Simulation summary

crystal; space group; case; theory; remark; result
RbLiSe; P4/nmm; in the unit cell of RbLiS; DFT (r2SCAN); -; calculated bandgap 3.46 eV
MgZnSe2; R-3m; +2.25% shear strain between [11-20] and [0001]; HSE06@PBE; -; calculated minimum direct band gap 1.442 eV
HfPd2Si2; I4/mmm; -; DFT (PBEsol); without LO-TO splitting; highest optical phonon frequency at Γ 552 cm⁻¹
Mg2STe; P-4m2; -; DFT (PBEsol); -; bulk modulus B 45 GPa